Task: estimate the r2SCAN+rVV10 result for non-crystalline In0.55Ga0.45O1.5 (remark: a learned potential made the glass).
Answer: mean Born charge (Ga) 2.99 e, mean Born charge (In) 3.28 e and mean Born charge (O) -2.10 e

Task: estimate the DFT (r2SCAN) result for non-crystalline P2O5-doped SiO2 (2.6 mol% P2O5) (remark: a learned potential made the glass).
Answer: static dielectric constant 3.822